Calculated properties

| formula | system | functional | remark | result |
|---|---|---|---|---|
| freestanding (011)-oriented HfO2 thin film 12 cation layers thick, cut from the ferroelectric orthorhombic Pca2_1 phase | polar axis c, with 3 H2O taken up on each face and 1 × (H⁺ taken off on the positive face and H⁺ added on the negative face) per 37 Å² cell | r2SCAN+rVV10 | not checked against measurements | mean bond length in cation layer 1 (counted from the polarization's positive face) 2.106 Å; mean bond length in cation layer 2 (counted from the polarization's positive face) 2.140 Å; mean bond length in cation layer 3 (counted from the polarization's positive face) 2.130 Å; mean bond length in cation layer 4 (counted from the polarization's positive face) 2.131 Å; mean bond length in cation layer 5 (counted from the polarization's positive face) 2.131 Å; mean bond length in cation layer 6 (counted from the polarization's positive face) 2.131 Å |
| gas-phase reaction ZrBr4 + NH3 → ZrBr3(NH2) + HBr | - | transition-state theory on CCSD(T)//PBE0-D3(BJ) | not checked against measurements; the barrier from the reactants' complex may be much higher | log10 of the rate per molecule in s⁻¹ under 100 Pa of the co-reactant (200 °C) -5.5; log10 of the rate per molecule in s⁻¹ under 100 Pa of the co-reactant (300 °C) -3.9; log10 of the rate per molecule in s⁻¹ under 100 Pa of the co-reactant (400 °C) -2.8 |
| MgSiO3 in non-crystalline form | reaction Mg-O + H2O → Mg-OH + H-O of one molecule with one Mg-O bond, at one 3.04 Å bond picked as typical, with the attacked Mg bonded to 5 O, and the leaving O to 2 Si at angles of 77° and 149° to the bond | PBE0-D3(BJ) on r2SCAN+rVV10 geometries | a learned potential made the glass | calculated gap of the cell at Γ (before the molecule comes) 5.90 eV; calculated gap of the cell at Γ (with the molecule beside it, before it reacts) 6.11 eV |
| pristine (010) facet of Pnma NiSi (smallest lattice constant b) | O atom (in CO; bonded to C) of reacted Ni(CO)4 (split into C3NiO3 (on Ni and Si) and CO (on Ni)), coverage 0.89 per nm² | PBEsol ΔSCF on r2SCAN+rVV10 geometries | not checked against measurements; the thin slab distorts; the surface is metastable, as it has a lower form; other products may be lower | core-level O 1s binding-energy shift (relative to O bonded to C in gaseous Ni(CO)4, after adding the adsorbate-free surface's work function) -2.78 eV |